formula	symmetry	case	functional	remark	result
(10-11)-oriented Al2CuAg2 surface	R-3m	7.4-Å-thick slab	hybrid DFT (HSE06)	-	electron work function 4.11 eV
B2 AlCo	-	Li-for-Co substitution, 1-in-16 replacement	SCAN	doubtful: it includes the strain energy of another functional's geometry	substitution energy 1.45 eV
Al9CuNiPt4	Cm	neutral Pt-site vacancy (site 1 of 4), 45-atom supercell, referenced to the pure elements	r2SCAN+rVV10+SOC	doubtful: it includes the strain energy of another functional's geometry	ΔE_f 2.68 eV
Ir2Sb2TeS	P21	-	MACE-MPA-0+D3(BJ) (machine-learned potential)	-	v_t (polycrystal) 2.713 km/s; elastic-constant Debye temperature T_D 330.1 K